r2SCAN+rVV10//rev-vdW-DF2 gives the reaction Ru(chd)(CO)* → Ru(chd)* + CO* on Ru(0001) (chd: 1,3-cyclohexadiene) (remark: the same calculation in rev-vdW-DF2 missed its lab check) an ETS − EIS, with the adsorbed reactant as initial state of 0.62 eV.